| Compound | Symmetry | Theory | Result |
|---|---|---|---|
| BaBiO2Cl | Cmcm | r2SCAN shifted to the HSE06 gap | RI at 589 nm (along a) 2.03; refractive index n_b at 589 nm 1.96; refractive index along the c axis at 589 nm 2.08 |
| Sr2ScO3Cl | P4/nmm | r2SCAN shifted to the HSE06 gap | n_∞ 1.86; ε_∞ 3.46; refractive index at 589 nm 1.89; Δn (long-wavelength limit) 0.016; birefringence at 589 nm 0.016; V_d 42 |